Crystal	Theory	Remark	Hopping barrier on the upper terrace [eV]	Hopping barrier along the step's foot [eV]	Barrier for descending the step by a hop, from its upper edge [eV]	Ehrlich-Schwoebel barrier by a hop (descent saddle less terrace saddle) [eV]	Barrier for descending the step by exchange, from its upper edge [eV]	Ehrlich-Schwoebel barrier by exchange (descent saddle less terrace saddle) [eV]
single Al adatom at a close-packed step on the Ta(110) surface	RPBE	the same calculation in r2SCAN+rVV10 missed its lab check on barriers	0.361	0.355	0.870	0.451	0.468	0.049
isolated Rh adatom on Pd(111) at an A step (square microfacet)	RPBE	the same calculation in r2SCAN+rVV10 missed its lab check on barriers; the adatom is metastable, as it's lower once it enters or rearranges the surface; the slab's magnetism may be an artefact	0.056	0.548	0.598	0.559	0.098	0.059
a single Zr adatom at a close-packed step of Ir(100)	RPBE	the same calculation in r2SCAN+rVV10 missed its lab check on barriers	0.950	0.644	1.612	0.817	1.380	0.585
isolated Pd adatom on Ti(0001) at an A step (square microfacet)	RPBE	the same calculation in r2SCAN+rVV10 missed its lab check on barriers	0.188	0.256	1.021	0.817	0.632	0.429